## Cr4Ga (I4/m), (101) facet, 7.9-Å-thick slab
TM results
remark: doubtful: it includes the strain energy of another functional's geometry
specific surface energy: 3.3 J/m^2

## InGaAl2P4 (I-42m), (100) facet, 13.9-Å-thick slab
HSE12 results
computed minimum direct band gap: 2.268 eV

## CoCuAl (F-43m), Zn_Cu defect, 1 of 8 replaced
DFT (PBEsol) results
energy of substitution: 0.0 eV

## Ti3Nb2Ru5 (P-1), Zr_Nb defect, 1 of 6 replaced
HSE06 hybrid DFT results
near-Fermi-level density of states (DOS, window half-width ≈ 0.4 eV): 0.365 states/eV per atom

## HfNi2Te3 (C2/m), (001) surface, 14.2 Å film
r²SCAN+rVV10 results
work function: 4.7 eV

## Ga3Al19In2Sb24 (P3), well-separated dopants
r²SCAN+D3(BJ)-ATM results
pair interaction energy (negative = attractive): -0.003 eV

## Ti2VGe6 (C222)
DFT (PBEsol) results
remark: without LO-TO splitting
maximum zone-center phonon frequency (no LO-TO splitting): 292 cm^-1

## Ni3GeSi (P-6m2), (11-20) facet, 7.6-Å-thick slab
r2SCAN meta-GGA results
work function: 4.9 eV

## Pd4Ag (R-3m), (10-11) surface, 7.1 Å film
HSE06 hybrid DFT results
work function: 4.9 eV

## LaScSe2 (R-3m), (11-20) surface, 15.9 Å film
DFT (PBEsol) results
near-Fermi-level density of states (DOS, window half-width ≈ 0.2 eV): 0.647 states/eV per atom

## Ba3InS4Cl (I4/mcm), neutral O_i defect, 36-atom supercell, elemental reference states
HSE06 hybrid DFT results
formation energy: -0.7 eV

## Ba4BiI5 (Immm), neutral Ba vacancy (6-fold site), 30-atom cell, from the pure elements
HSE06 hybrid DFT results
formation energy: 4.1 eV

## ordered CoGe0.5Si0.5 (R3), neutral V_Ge defect (site 2 of 2), supercell size: 32 atoms
DFT (PBEsol) results
remark: doubtful: the moment doesn't fit the electron count, so bands are partly filled on this k-mesh
total magnetization of the cell: 3.792 μ_B
maximum site-projected spin moment: 0.399 μ_B

## TaMo2CN2 (P-6m2)
optB88-vdW results
near-Fermi-level density of states (DOS, window half-width ≈ 0.2 eV): 0.332 states/eV per atom

## MgAg2TiS4 (I-4), (100) facet, 5.6-Å-thick slab
DFT (PBEsol) results
computed Eg: 1.7 eV

## HfNb2TiO8 (Pmm2), neutral Ti_Nb defect (site 1 of 2), 24-atom supercell, elemental reference states
PET-MAD-S 1.6 (machine-learned potential) results
formation energy: -1.7 eV

## V2NbTa2C5 (R-3m), neutral vanadium antisite on the Ta site, 40-atom supercell, elemental reference states
DFT (PBEsol) results
formation energy: 0.4 eV

## GaAl2As2Sb (Imm2)
PET-OMat-S (machine-learned potential) results
Voigt–Reuss–Hill shear modulus: 35.46 GPa
polycrystalline Young's modulus (Hill): 88.36 GPa
isotropic Poisson ratio (VRH): 0.246
calculated Vickers hardness (empirical relation): 5.354 GPa
longitudinal wave velocity of the polycrystalline aggregate: 4.964 km/s
transverse sound velocity vt of the polycrystalline aggregate: 2.881 km/s

## Nb2Mo2CN3 (P3m1), vanadium replacing Nb (site 2 of 2), doped with 25% vanadium
LAK results
near-Fermi-level density of states (DOS, window half-width ≈ 0.4 eV): 0.439 states/eV per atom

## La2Zn4Ga3Sn (C222)
r²SCAN+SOC results
near-Fermi-level density of states (DOS, window half-width ≈ 0.4 eV): 0.261 states/eV per atom

## ordered Cd0.75Zn0.25S (R3m), In_Zn defect, 1 of 4 replaced
r²SCAN+SOC results
remark: doubtful
energy of substitution: 1.2 eV

## YMnSi (Pnma)
HSE12 results
near-Fermi-level density of states (DOS, window half-width ≈ 0.4 eV): 0.452 states/eV per atom
maximum site-projected spin moment: 4.237 μ_B

## Ca4IrO6 (R-3c), La_Ca defect (8-fold site), 1 of 16 replaced
r2SCAN meta-GGA results
remark: doubtful
energy of substitution: -1.9 eV

## YZrSe3 (P-1), neutral Zr vacancy, 30-atom cell, from the pure elements
HSE06 hybrid DFT results
remark: doubtful: it includes the strain energy of another functional's geometry
formation energy: 1.3 eV